Relaxed structures from a DFT study of the reaction SbH* → Sb* + H* (decomposition of an adsorbed fragment; the group's H moves to a surface Ge atom that is bonded to its site) bridging neighbouring atoms of two dimers in one row (Ge and Ge) on otherwise clean Si(001)-2×1, with its top layer of Ge

They can include metastable forms, forms that only their symmetry keeps from distorting, and reference structures, such as a clean host or a free molecule. Many lattices were held, and may come from another functional. Learned potentials proposed many of the starting structures, and made any amorphous part.

A slab (16 Ge, 33 H, 1 Sb and 96 Si atoms), relaxed in r2SCAN+rVV10 with the first 64 atoms held:
146
Lattice="15.3748 0 0 0 15.3748 0 0 0 22.5" pbc="T T F"
H 1.922 0.789 6
H 5.766 0.789 6
H 9.609 0.789 6
H 13.453 0.789 6
H 1.922 3.055 6
H 5.766 3.055 6
H 9.609 3.055 6
H 13.453 3.055 6
H 1.922 4.633 6
H 5.766 4.633 6
H 9.609 4.633 6
H 13.453 4.633 6
H 1.922 6.899 6
H 5.766 6.899 6
H 9.609 6.899 6
H 13.453 6.899 6
H 1.922 8.476 6
H 5.766 8.476 6
H 9.609 8.476 6
H 13.453 8.476 6
H 1.922 10.742 6
H 5.766 10.742 6
H 9.609 10.742 6
H 13.453 10.742 6
H 1.922 12.32 6
H 5.766 12.32 6
H 9.609 12.32 6
H 13.453 12.32 6
H 1.922 14.586 6
H 5.766 14.586 6
H 9.609 14.586 6
H 13.453 14.586 6
Si 1.922 1.922 6.968
Si 5.766 1.922 6.968
Si 9.609 1.922 6.968
Si 13.453 1.922 6.968
Si 1.922 5.766 6.968
Si 5.766 5.766 6.968
Si 9.609 5.766 6.968
Si 13.453 5.766 6.968
Si 1.922 9.609 6.968
Si 5.766 9.609 6.968
Si 9.609 9.609 6.968
Si 13.453 9.609 6.968
Si 1.922 13.453 6.968
Si 5.766 13.453 6.968
Si 9.609 13.453 6.968
Si 13.453 13.453 6.968
Si 0 1.922 8.327
Si 3.844 1.922 8.327
Si 7.687 1.922 8.327
Si 11.531 1.922 8.327
Si 0 5.766 8.327
Si 3.844 5.766 8.327
Si 7.687 5.766 8.327
Si 11.531 5.766 8.327
Si 0 9.609 8.327
Si 3.844 9.609 8.327
Si 7.687 9.609 8.327
Si 11.531 9.609 8.327
Si 0 13.453 8.327
Si 3.844 13.453 8.327
Si 7.687 13.453 8.327
Si 11.531 13.453 8.327
Si 3.864 -0.001 9.688
Si 15.327 0.002 9.677
Si 3.892 3.846 9.687
Si 7.676 3.842 9.691
Si 11.558 3.849 9.703
Si 15.345 3.845 9.691
Si 3.857 7.681 9.677
Si 7.651 7.69 9.682
Si 11.572 7.675 9.666
Si 15.335 7.684 9.677
Si 3.888 11.538 9.673
Si 7.666 11.534 9.669
Si 11.59 11.544 9.666
Si 15.362 11.531 9.682
Si 7.639 15.371 9.691
Si 11.532 15.369 9.69
Si 9.625 7.649 10.932
Si 9.637 11.559 10.917
Si 1.899 0.004 10.958
Si 1.937 3.847 10.959
Si 9.609 3.865 11.012
Si 1.904 7.687 10.962
Si 1.945 11.532 10.959
Si 9.579 15.365 10.995
Si 5.749 -0.001 11.133
Si 13.428 0.013 11.105
Si 5.792 3.846 11.124
Si 13.456 3.856 11.136
Si 5.743 7.669 11.098
Si 13.449 7.665 11.107
Si 5.778 11.546 11.099
Si 13.472 11.524 11.109
Si 9.696 9.618 12.162
Si 1.917 1.925 12.292
Si 9.598 1.917 12.327
Si 1.907 5.765 12.297
Si 1.943 9.612 12.295
Si 9.522 13.418 12.33
Si 1.915 13.456 12.288
Si 9.607 5.794 12.36
Si 5.749 9.603 12.444
Si 5.767 1.927 12.524
Si 13.445 1.92 12.519
Si 5.766 5.77 12.528
Si 13.4 5.77 12.548
Si 13.48 9.596 12.484
Si 5.765 13.448 12.534
Si 13.478 13.458 12.48
Si 7.835 9.587 13.495
Si 11.493 9.384 13.738
Si 11.47 13.462 13.736
Si 0.071 1.797 13.784
Si 7.756 1.816 13.818
Si 3.764 2.054 13.785
Si 11.457 2.059 13.818
Si 3.76 5.637 13.778
Si 11.402 5.802 13.847
Si 0.05 5.898 13.781
Si 0.086 9.47 13.773
Si 3.795 9.735 13.785
Si 3.758 13.327 13.78
Si 0.075 13.585 13.787
Si 7.731 5.891 13.869
Si 7.727 13.519 13.88
Ge 2.903 0.004 14.595
Ge 0.923 3.854 14.595
Ge 2.914 7.689 14.59
Ge 10.653 11.415 14.578
Ge 0.93 11.524 14.586
Ge 10.495 0.057 14.651
Ge 8.669 3.849 14.662
Ge 8.489 7.886 15.033
Ge 8.194 11.399 14.995
Ge 0.521 0.005 15.399
Ge 8.126 -0.001 15.437
Ge 3.309 3.847 15.395
Ge 11.05 3.899 15.37
Ge 0.528 7.686 15.396
Ge 11.025 7.67 15.39
Ge 3.316 11.531 15.389
H 5.94 9.584 16.229
Sb 7.51 9.595 16.959

A slab (16 Ge, 33 H, 1 Sb and 96 Si atoms), relaxed in r2SCAN+rVV10 with the first 64 atoms held:
146
Lattice="15.3748 0 0 0 15.3748 0 0 0 25" pbc="T T F"
H 1.922 0.789 6
H 5.766 0.789 6
H 9.609 0.789 6
H 13.453 0.789 6
H 1.922 3.055 6
H 5.766 3.055 6
H 9.609 3.055 6
H 13.453 3.055 6
H 1.922 4.633 6
H 5.766 4.633 6
H 9.609 4.633 6
H 13.453 4.633 6
H 1.922 6.899 6
H 5.766 6.899 6
H 9.609 6.899 6
H 13.453 6.899 6
H 1.922 8.476 6
H 5.766 8.476 6
H 9.609 8.476 6
H 13.453 8.476 6
H 1.922 10.742 6
H 5.766 10.742 6
H 9.609 10.742 6
H 13.453 10.742 6
H 1.922 12.32 6
H 5.766 12.32 6
H 9.609 12.32 6
H 13.453 12.32 6
H 1.922 14.586 6
H 5.766 14.586 6
H 9.609 14.586 6
H 13.453 14.586 6
Si 1.922 1.922 6.968
Si 5.766 1.922 6.968
Si 9.609 1.922 6.968
Si 13.453 1.922 6.968
Si 1.922 5.766 6.968
Si 5.766 5.766 6.968
Si 9.609 5.766 6.968
Si 13.453 5.766 6.968
Si 1.922 9.609 6.968
Si 5.766 9.609 6.968
Si 9.609 9.609 6.968
Si 13.453 9.609 6.968
Si 1.922 13.453 6.968
Si 5.766 13.453 6.968
Si 9.609 13.453 6.968
Si 13.453 13.453 6.968
Si 0 1.922 8.327
Si 3.844 1.922 8.327
Si 7.687 1.922 8.327
Si 11.531 1.922 8.327
Si 0 5.766 8.327
Si 3.844 5.766 8.327
Si 7.687 5.766 8.327
Si 11.531 5.766 8.327
Si 0 9.609 8.327
Si 3.844 9.609 8.327
Si 7.687 9.609 8.327
Si 11.531 9.609 8.327
Si 0 13.453 8.327
Si 3.844 13.453 8.327
Si 7.687 13.453 8.327
Si 11.531 13.453 8.327
Si 3.865 -0.001 9.687
Si 15.325 0.001 9.678
Si 3.894 3.846 9.689
Si 7.673 3.844 9.693
Si 15.343 3.844 9.69
Si 11.554 3.851 9.706
Si 3.857 7.679 9.674
Si 7.652 7.69 9.684
Si 11.571 7.675 9.668
Si 15.335 7.683 9.677
Si 3.889 11.538 9.673
Si 7.668 11.534 9.671
Si 11.589 11.544 9.668
Si 15.362 11.531 9.682
Si 7.637 15.371 9.691
Si 11.53 15.369 9.692
Si 9.625 7.652 10.939
Si 9.638 11.563 10.924
Si 1.9 0.003 10.955
Si 1.936 3.845 10.957
Si 9.605 3.871 11.017
Si 1.905 7.684 10.957
Si 1.946 11.532 10.958
Si 9.576 15.366 10.994
Si 13.427 0.01 11.106
Si 5.792 3.849 11.129
Si 13.455 3.853 11.136
Si 5.741 7.666 11.095
Si 13.449 7.663 11.109
Si 5.779 11.548 11.098
Si 13.473 11.523 11.11
Si 5.748 15.371 11.133
Si 9.701 9.623 12.175
Si 1.916 1.923 12.291
Si 9.592 1.918 12.323
Si 1.909 5.764 12.295
Si 1.944 9.608 12.29
Si 9.524 13.424 12.335
Si 1.917 13.456 12.287
Si 9.6 5.799 12.369
Si 5.745 9.601 12.435
Si 5.766 1.926 12.524
Si 13.443 1.917 12.521
Si 5.766 5.774 12.534
Si 13.404 5.765 12.548
Si 13.488 9.594 12.487
Si 5.766 13.447 12.536
Si 13.483 13.456 12.484
Si 7.826 9.588 13.492
Si 11.504 9.367 13.749
Si 11.475 13.452 13.739
Si 0.071 1.795 13.785
Si 7.753 1.813 13.819
Si 11.45 2.044 13.812
Si 3.762 2.052 13.785
Si 3.759 5.637 13.781
Si 11.404 5.79 13.845
Si 0.055 5.897 13.784
Si 0.096 9.469 13.777
Si 3.793 9.732 13.78
Si 3.759 13.323 13.781
Si 0.081 13.582 13.791
Si 7.727 5.899 13.887
Si 7.728 13.513 13.882
Ge 2.901 0 14.596
Ge 10.492 0.043 14.649
Ge 0.929 3.851 14.593
Ge 2.911 7.688 14.597
Ge 10.664 11.399 14.578
Ge 0.945 11.524 14.588
Ge 8.665 3.848 14.657
Ge 8.505 7.898 15.042
Ge 8.208 11.398 14.993
Ge 0.521 0.005 15.403
Ge 3.313 3.845 15.397
Ge 11.042 3.884 15.361
Ge 0.527 7.686 15.402
Ge 11.036 7.65 15.399
Ge 3.33 11.529 15.389
Ge 8.125 15.371 15.439
Sb 7.476 9.61 16.931
H 8.98 9.686 17.766

A slab (16 Ge, 33 H, 1 Sb and 96 Si atoms), relaxed in r2SCAN+rVV10 with the first 64 atoms held:
146
Lattice="15.3748 0 0 0 15.3748 0 0 0 25" pbc="T T F"
H 1.922 0.789 6
H 5.766 0.789 6
H 9.609 0.789 6
H 13.453 0.789 6
H 1.922 3.055 6
H 5.766 3.055 6
H 9.609 3.055 6
H 13.453 3.055 6
H 1.922 4.633 6
H 5.766 4.633 6
H 9.609 4.633 6
H 13.453 4.633 6
H 1.922 6.899 6
H 5.766 6.899 6
H 9.609 6.899 6
H 13.453 6.899 6
H 1.922 8.476 6
H 5.766 8.476 6
H 9.609 8.476 6
H 13.453 8.476 6
H 1.922 10.742 6
H 5.766 10.742 6
H 9.609 10.742 6
H 13.453 10.742 6
H 1.922 12.32 6
H 5.766 12.32 6
H 9.609 12.32 6
H 13.453 12.32 6
H 1.922 14.586 6
H 5.766 14.586 6
H 9.609 14.586 6
H 13.453 14.586 6
Si 1.922 1.922 6.968
Si 5.766 1.922 6.968
Si 9.609 1.922 6.968
Si 13.453 1.922 6.968
Si 1.922 5.766 6.968
Si 5.766 5.766 6.968
Si 9.609 5.766 6.968
Si 13.453 5.766 6.968
Si 1.922 9.609 6.968
Si 5.766 9.609 6.968
Si 9.609 9.609 6.968
Si 13.453 9.609 6.968
Si 1.922 13.453 6.968
Si 5.766 13.453 6.968
Si 9.609 13.453 6.968
Si 13.453 13.453 6.968
Si 0 1.922 8.327
Si 3.844 1.922 8.327
Si 7.687 1.922 8.327
Si 11.531 1.922 8.327
Si 0 5.766 8.327
Si 3.844 5.766 8.327
Si 7.687 5.766 8.327
Si 11.531 5.766 8.327
Si 0 9.609 8.327
Si 3.844 9.609 8.327
Si 7.687 9.609 8.327
Si 11.531 9.609 8.327
Si 0 13.453 8.327
Si 3.844 13.453 8.327
Si 7.687 13.453 8.327
Si 11.531 13.453 8.327
Si 15.333 0.005 9.675
Si 3.882 3.839 9.678
Si 7.68 3.843 9.69
Si 11.566 3.845 9.698
Si 15.337 3.851 9.698
Si 3.858 7.682 9.679
Si 7.649 7.68 9.679
Si 11.563 7.674 9.669
Si 15.332 7.679 9.679
Si 3.882 11.542 9.671
Si 7.656 11.542 9.661
Si 11.588 11.544 9.666
Si 15.364 11.534 9.677
Si 3.879 15.366 9.7
Si 7.643 15.372 9.698
Si 11.526 15.37 9.698
Si 9.611 7.648 10.936
Si 9.623 11.576 10.899
Si 1.907 0 10.958
Si 1.932 3.844 10.959
Si 9.626 3.849 11.002
Si 1.903 7.686 10.961
Si 1.944 11.533 10.959
Si 9.57 15.352 11.014
Si 13.435 0.023 11.097
Si 5.781 3.816 11.103
Si 5.747 7.678 11.102
Si 13.442 7.666 11.108
Si 13.479 11.537 11.101
Si 5.77 11.563 11.09
Si 13.445 3.871 11.157
Si 5.768 15.342 11.163
Si 9.655 9.628 12.118
Si 1.918 1.922 12.291
Si 9.603 1.916 12.335
Si 1.904 5.764 12.296
Si 1.933 9.61 12.293
Si 9.554 13.408 12.347
Si 1.93 13.455 12.294
Si 9.625 5.779 12.353
Si 5.733 9.635 12.432
Si 5.766 1.908 12.529
Si 13.446 1.929 12.524
Si 5.72 5.737 12.482
Si 13.494 9.597 12.463
Si 13.491 13.479 12.469
Si 13.397 5.795 12.59
Si 5.815 13.412 12.596
Si 7.807 9.652 13.491
Si 11.45 9.631 13.596
Si 11.486 13.478 13.701
Si 7.75 1.736 13.831
Si 0.074 1.798 13.787
Si 3.761 2.046 13.788
Si 11.461 2.078 13.826
Si 3.751 5.627 13.784
Si 7.705 5.702 13.757
Si 0.062 5.904 13.799
Si 0.084 9.478 13.779
Si 3.785 9.742 13.779
Si 3.773 13.315 13.794
Si 0.082 13.589 13.785
Si 11.38 5.73 13.926
Si 7.811 13.416 13.967
Ge 0.929 3.851 14.601
Ge 2.923 7.691 14.589
Ge 0.932 11.531 14.591
Ge 2.904 15.367 14.599
Ge 10.548 0.06 14.651
Ge 8.669 3.742 14.681
Ge 8.303 7.751 14.76
Ge 10.952 11.523 14.909
Ge 10.764 7.856 15.012
Ge 8.493 11.269 15.114
Ge 0.521 0.004 15.402
Ge 3.313 3.838 15.404
Ge 0.543 7.697 15.405
Ge 3.312 11.525 15.401
Ge 11.043 3.857 15.46
Ge 8.186 15.323 15.456
H 11.598 11.449 16.306
Sb 9.018 9.084 16.933

A slab (16 Ge, 35 H, 1 Sb and 96 Si atoms), relaxed in r2SCAN+rVV10 with the first 64 atoms held:
148
Lattice="15.3748 0 0 0 15.3748 0 0 0 25" pbc="T T F"
H 1.922 0.789 6
H 5.766 0.789 6
H 9.609 0.789 6
H 13.453 0.789 6
H 1.922 3.055 6
H 5.766 3.055 6
H 9.609 3.055 6
H 13.453 3.055 6
H 1.922 4.633 6
H 5.766 4.633 6
H 9.609 4.633 6
H 13.453 4.633 6
H 1.922 6.899 6
H 5.766 6.899 6
H 9.609 6.899 6
H 13.453 6.899 6
H 1.922 8.476 6
H 5.766 8.476 6
H 9.609 8.476 6
H 13.453 8.476 6
H 1.922 10.742 6
H 5.766 10.742 6
H 9.609 10.742 6
H 13.453 10.742 6
H 1.922 12.32 6
H 5.766 12.32 6
H 9.609 12.32 6
H 13.453 12.32 6
H 1.922 14.586 6
H 5.766 14.586 6
H 9.609 14.586 6
H 13.453 14.586 6
Si 1.922 1.922 6.968
Si 5.766 1.922 6.968
Si 9.609 1.922 6.968
Si 13.453 1.922 6.968
Si 1.922 5.766 6.968
Si 5.766 5.766 6.968
Si 9.609 5.766 6.968
Si 13.453 5.766 6.968
Si 1.922 9.609 6.968
Si 5.766 9.609 6.968
Si 9.609 9.609 6.968
Si 13.453 9.609 6.968
Si 1.922 13.453 6.968
Si 5.766 13.453 6.968
Si 9.609 13.453 6.968
Si 13.453 13.453 6.968
Si 0 1.922 8.327
Si 3.844 1.922 8.327
Si 7.687 1.922 8.327
Si 11.531 1.922 8.327
Si 0 5.766 8.327
Si 3.844 5.766 8.327
Si 7.687 5.766 8.327
Si 11.531 5.766 8.327
Si 0 9.609 8.327
Si 3.844 9.609 8.327
Si 7.687 9.609 8.327
Si 11.531 9.609 8.327
Si 0 13.453 8.327
Si 3.844 13.453 8.327
Si 7.687 13.453 8.327
Si 11.531 13.453 8.327
Si 15.32 0 9.683
Si 3.892 3.845 9.688
Si 7.671 3.843 9.687
Si 11.559 3.848 9.7
Si 15.346 3.845 9.688
Si 3.858 7.682 9.678
Si 7.647 7.683 9.674
Si 11.568 7.673 9.664
Si 15.331 7.685 9.681
Si 3.891 11.538 9.675
Si 7.671 11.536 9.672
Si 11.595 11.545 9.664
Si 15.365 11.533 9.682
Si 3.865 15.372 9.692
Si 7.639 15.373 9.693
Si 11.527 15.37 9.695
Si 9.614 7.649 10.919
Si 9.644 11.565 10.916
Si 1.897 0.002 10.959
Si 1.935 3.846 10.957
Si 9.606 3.854 11
Si 1.904 7.689 10.961
Si 1.949 11.532 10.96
Si 9.573 15.355 11.002
Si 13.42 0.003 11.117
Si 5.792 3.842 11.125
Si 13.458 3.848 11.131
Si 5.747 7.676 11.098
Si 13.44 7.675 11.112
Si 13.477 11.534 11.109
Si 5.782 11.55 11.101
Si 5.752 15.365 11.14
Si 9.708 9.608 12.13
Si 1.915 1.925 12.292
Si 9.596 1.917 12.322
Si 1.911 5.766 12.293
Si 9.599 5.785 12.338
Si 1.948 9.612 12.297
Si 9.545 13.422 12.34
Si 1.914 13.455 12.292
Si 5.764 9.611 12.448
Si 5.765 1.922 12.526
Si 13.438 1.919 12.522
Si 5.756 5.772 12.522
Si 13.421 5.767 12.536
Si 13.483 9.607 12.488
Si 13.451 13.453 12.508
Si 5.781 13.442 12.551
Si 7.863 9.617 13.484
Si 11.457 9.602 13.692
Si 0.067 1.794 13.786
Si 7.753 1.793 13.82
Si 3.761 2.052 13.786
Si 11.447 2.051 13.817
Si 3.757 5.637 13.783
Si 11.411 5.687 13.819
Si 0.061 5.896 13.784
Si 0.091 9.481 13.775
Si 3.804 9.74 13.789
Si 3.762 13.325 13.783
Si 11.438 13.407 13.767
Si 0.069 13.581 13.788
Si 7.73 5.856 13.851
Si 7.755 13.485 13.895
Ge 2.9 -0.001 14.597
Ge 0.927 3.847 14.596
Ge 2.917 7.696 14.593
Ge 0.94 11.531 14.595
Ge 10.529 0.034 14.65
Ge 8.661 3.82 14.667
Ge 10.882 7.697 14.993
Ge 8.389 7.88 15.022
Ge 8.307 11.381 15.011
Ge 10.806 11.471 15.016
Ge 0.518 0.002 15.399
Ge 3.312 3.845 15.399
Ge 11.045 3.861 15.416
Ge 0.532 7.691 15.391
Ge 3.326 11.533 15.398
Ge 8.156 15.358 15.436
H 5.953 9.593 16.257
H 11.424 7.781 16.432
H 11.4 11.454 16.435
Sb 7.53 9.614 16.969

A slab (16 Ge, 33 H, 1 Sb and 96 Si atoms), relaxed in r2SCAN+rVV10 with the first 64 atoms held:
146
Lattice="15.3748 0 0 0 15.3748 0 0 0 25" pbc="T T F"
H 1.922 0.789 6
H 5.766 0.789 6
H 9.609 0.789 6
H 13.453 0.789 6
H 1.922 3.055 6
H 5.766 3.055 6
H 9.609 3.055 6
H 13.453 3.055 6
H 1.922 4.633 6
H 5.766 4.633 6
H 9.609 4.633 6
H 13.453 4.633 6
H 1.922 6.899 6
H 5.766 6.899 6
H 9.609 6.899 6
H 13.453 6.899 6
H 1.922 8.476 6
H 5.766 8.476 6
H 9.609 8.476 6
H 13.453 8.476 6
H 1.922 10.742 6
H 5.766 10.742 6
H 9.609 10.742 6
H 13.453 10.742 6
H 1.922 12.32 6
H 5.766 12.32 6
H 9.609 12.32 6
H 13.453 12.32 6
H 1.922 14.586 6
H 5.766 14.586 6
H 9.609 14.586 6
H 13.453 14.586 6
Si 1.922 1.922 6.968
Si 5.766 1.922 6.968
Si 9.609 1.922 6.968
Si 13.453 1.922 6.968
Si 1.922 5.766 6.968
Si 5.766 5.766 6.968
Si 9.609 5.766 6.968
Si 13.453 5.766 6.968
Si 1.922 9.609 6.968
Si 5.766 9.609 6.968
Si 9.609 9.609 6.968
Si 13.453 9.609 6.968
Si 1.922 13.453 6.968
Si 5.766 13.453 6.968
Si 9.609 13.453 6.968
Si 13.453 13.453 6.968
Si 0 1.922 8.327
Si 3.844 1.922 8.327
Si 7.687 1.922 8.327
Si 11.531 1.922 8.327
Si 0 5.766 8.327
Si 3.844 5.766 8.327
Si 7.687 5.766 8.327
Si 11.531 5.766 8.327
Si 0 9.609 8.327
Si 3.844 9.609 8.327
Si 7.687 9.609 8.327
Si 11.531 9.609 8.327
Si 0 13.453 8.327
Si 3.844 13.453 8.327
Si 7.687 13.453 8.327
Si 11.531 13.453 8.327
Si 15.321 0 9.682
Si 3.891 3.845 9.685
Si 7.669 3.844 9.685
Si 11.557 3.849 9.7
Si 15.347 3.844 9.686
Si 3.859 7.681 9.676
Si 7.651 7.684 9.679
Si 11.569 7.673 9.665
Si 15.333 7.684 9.68
Si 3.891 11.538 9.673
Si 7.675 11.536 9.676
Si 11.593 11.545 9.668
Si 15.366 11.533 9.681
Si 3.864 15.372 9.691
Si 7.638 15.372 9.692
Si 11.525 15.369 9.696
Si 9.621 7.656 10.932
Si 9.647 11.571 10.931
Si 1.897 0.001 10.958
Si 1.935 3.844 10.956
Si 9.603 3.86 11
Si 1.907 7.689 10.959
Si 1.949 11.532 10.958
Si 9.57 15.353 11.004
Si 13.421 0.003 11.113
Si 5.789 3.841 11.121
Si 13.46 3.845 11.127
Si 5.746 7.674 11.097
Si 13.442 7.673 11.111
Si 13.479 11.533 11.108
Si 5.781 11.552 11.098
Si 5.749 15.366 11.137
Si 9.704 9.615 12.152
Si 1.915 1.923 12.292
Si 9.595 1.92 12.314
Si 1.911 5.765 12.29
Si 9.596 5.793 12.35
Si 1.949 9.611 12.294
Si 1.916 13.454 12.292
Si 5.754 9.611 12.441
Si 9.541 13.424 12.36
Si 5.764 1.922 12.522
Si 13.439 1.917 12.519
Si 5.754 5.767 12.519
Si 13.429 5.762 12.531
Si 13.492 9.606 12.485
Si 5.778 13.444 12.548
Si 13.46 13.453 12.504
Si 7.844 9.617 13.483
Si 11.483 9.596 13.706
Si 0.067 1.792 13.785
Si 7.753 1.788 13.813
Si 11.443 2.039 13.803
Si 3.761 2.051 13.785
Si 3.757 5.635 13.78
Si 11.426 5.667 13.815
Si 0.065 5.894 13.783
Si 0.096 9.478 13.775
Si 3.802 9.739 13.787
Si 3.762 13.325 13.783
Si 11.457 13.403 13.773
Si 0.073 13.581 13.789
Si 7.721 5.851 13.854
Si 7.742 13.494 13.9
Ge 2.9 0 14.596
Ge 10.539 0.02 14.648
Ge 0.93 3.844 14.594
Ge 2.919 7.694 14.592
Ge 0.941 11.53 14.594
Ge 8.66 3.814 14.661
Ge 10.869 7.682 14.971
Ge 8.368 7.878 15.019
Ge 8.27 11.384 15.009
Ge 10.789 11.473 15.004
Ge 0.518 0.002 15.4
Ge 3.313 3.845 15.397
Ge 11.045 3.843 15.406
Ge 0.533 7.688 15.393
Ge 3.326 11.532 15.396
Ge 8.163 15.363 15.438
H 5.93 9.576 16.247
Sb 7.505 9.609 16.965

A slab (16 Ge, 33 H, 1 Sb and 96 Si atoms), relaxed in r2SCAN+rVV10 with the first 64 atoms held:
146
Lattice="15.3748 0 0 0 15.3748 0 0 0 25" pbc="T T F"
H 1.922 0.789 6
H 5.766 0.789 6
H 9.609 0.789 6
H 13.453 0.789 6
H 1.922 3.055 6
H 5.766 3.055 6
H 9.609 3.055 6
H 13.453 3.055 6
H 1.922 4.633 6
H 5.766 4.633 6
H 9.609 4.633 6
H 13.453 4.633 6
H 1.922 6.899 6
H 5.766 6.899 6
H 9.609 6.899 6
H 13.453 6.899 6
H 1.922 8.476 6
H 5.766 8.476 6
H 9.609 8.476 6
H 13.453 8.476 6
H 1.922 10.742 6
H 5.766 10.742 6
H 9.609 10.742 6
H 13.453 10.742 6
H 1.922 12.32 6
H 5.766 12.32 6
H 9.609 12.32 6
H 13.453 12.32 6
H 1.922 14.586 6
H 5.766 14.586 6
H 9.609 14.586 6
H 13.453 14.586 6
Si 1.922 1.922 6.968
Si 5.766 1.922 6.968
Si 9.609 1.922 6.968
Si 13.453 1.922 6.968
Si 1.922 5.766 6.968
Si 5.766 5.766 6.968
Si 9.609 5.766 6.968
Si 13.453 5.766 6.968
Si 1.922 9.609 6.968
Si 5.766 9.609 6.968
Si 9.609 9.609 6.968
Si 13.453 9.609 6.968
Si 1.922 13.453 6.968
Si 5.766 13.453 6.968
Si 9.609 13.453 6.968
Si 13.453 13.453 6.968
Si 0 1.922 8.327
Si 3.844 1.922 8.327
Si 7.687 1.922 8.327
Si 11.531 1.922 8.327
Si 0 5.766 8.327
Si 3.844 5.766 8.327
Si 7.687 5.766 8.327
Si 11.531 5.766 8.327
Si 0 9.609 8.327
Si 3.844 9.609 8.327
Si 7.687 9.609 8.327
Si 11.531 9.609 8.327
Si 0 13.453 8.327
Si 3.844 13.453 8.327
Si 7.687 13.453 8.327
Si 11.531 13.453 8.327
Si 11.539 -0.001 9.69
Si 15.327 0.001 9.681
Si 3.897 3.844 9.685
Si 7.675 3.843 9.682
Si 11.572 3.848 9.691
Si 15.358 3.844 9.682
Si 3.841 7.678 9.668
Si 7.653 7.688 9.681
Si 11.548 7.688 9.685
Si 15.322 7.685 9.679
Si 3.879 11.539 9.667
Si 7.676 11.533 9.676
Si 11.581 11.531 9.686
Si 15.358 11.533 9.677
Si 3.871 15.371 9.693
Si 7.646 15.373 9.692
Si 1.903 0.001 10.958
Si 1.944 3.845 10.957
Si 9.618 3.856 10.979
Si 1.895 7.687 10.96
Si 9.594 7.702 10.984
Si 1.94 11.535 10.953
Si 9.625 11.551 10.969
Si 9.587 15.365 10.99
Si 13.433 0.003 11.112
Si 5.797 3.834 11.121
Si 13.474 3.845 11.118
Si 5.733 7.658 11.069
Si 13.434 7.684 11.116
Si 13.482 11.536 11.112
Si 5.773 11.558 11.076
Si 5.76 15.36 11.138
Si 1.926 1.924 12.291
Si 9.616 1.928 12.309
Si 1.918 5.765 12.294
Si 9.631 5.78 12.316
Si 1.933 9.614 12.286
Si 9.737 9.64 12.296
Si 9.594 13.446 12.337
Si 1.925 13.453 12.292
Si 5.701 9.603 12.383
Si 5.776 1.916 12.525
Si 13.452 1.921 12.511
Si 5.752 5.767 12.509
Si 13.443 5.761 12.517
Si 13.476 9.613 12.497
Si 5.791 13.431 12.543
Si 13.454 13.459 12.503
Si 7.721 9.572 13.551
Si 0.076 1.795 13.781
Si 7.771 1.768 13.807
Si 3.772 2.044 13.785
Si 11.462 2.043 13.8
Si 3.764 5.629 13.788
Si 11.446 5.671 13.798
Si 7.749 5.802 13.799
Si 0.07 5.896 13.785
Si 0.089 9.484 13.773
Si 3.789 9.733 13.77
Si 11.513 9.73 13.801
Si 3.776 13.316 13.782
Si 11.473 13.313 13.789
Si 0.074 13.581 13.78
Si 7.785 13.489 13.855
Ge 0.934 3.845 14.595
Ge 2.919 7.688 14.588
Ge 0.946 11.533 14.591
Ge 2.91 15.366 14.592
Ge 10.6 15.359 14.598
Ge 8.693 3.783 14.657
Ge 8.65 11.486 14.931
Ge 8.535 7.737 14.996
Ge 11.025 7.708 14.965
Ge 0.527 -0.001 15.393
Ge 3.32 3.836 15.404
Ge 11.079 3.852 15.413
Ge 0.535 7.695 15.395
Ge 3.343 11.521 15.393
Ge 11.134 11.517 15.423
Ge 8.222 15.342 15.414
Sb 7.096 9.668 16.107
H 11.457 7.709 16.442
